First-principles data

monoclinic SiAsS3 in C2/m was studied in rev-vdW-DF2, where its conduction-band effective mass equals 0.53 m_e.